DFT results

Within HSE06+D3(BJ), orthorhombic C2Cl4N3P [#63] (P = 2 GPa) is found to have a theoretical VBM–CBM gap of 4.67 eV.

Within HSE06, orthorhombic Li7Cu [#69] (at the lattice parameters of Au7Cu) is found to have a theoretical VBM–CBM gap of 0.00 eV.

NiPbH6 [R-3m] (+2.4% biaxial strain in the (10-10) plane, other dimensions held) was studied in TPSSh, where its theoretical VBM–CBM gap equals 3.10 eV.

monoclinic PbMg2ZnSe4 [#6] was studied in PBEsol, where its theoretical VBM–CBM gap equals 0.99 eV.

NaZnSeH [R-3m] was studied in HSE06, where its theoretical VBM–CBM gap equals 3.24 eV.

SnWO5 [C2] (+3% uniaxial strain along [010], other dimensions held) was studied in M06-2X, where its theoretical VBM–CBM gap equals 7.10 eV.

Within B3LYP, K2Ti2O5 [C2/m] is found to have a theoretical VBM–CBM gap of 5.23 eV.

Within Hartree-Fock, cubic CsVN2 [#227] (uniaxial [110] strain of -0.5%) is found to have a theoretical VBM–CBM gap of 7.67 eV.

tetragonal Sc7BiO4S8 [#107] was studied in PBEsol, where its theoretical VBM–CBM gap equals 0.00 eV.

Within r2SCAN, NiAs-type TiSb [P63/mmc] is found to have a theoretical VBM–CBM gap of 0.00 eV.

Within SCAN, tetragonal Sr2PtCoSi2 [#115] (biaxially strained by +1.6% in the (001) plane) is found to have a theoretical VBM–CBM gap of 0.00 eV.

Within r2SCAN, orthorhombic Hf4Zr2CoBi2 [#38] is found to have a theoretical VBM–CBM gap of 0.00 eV.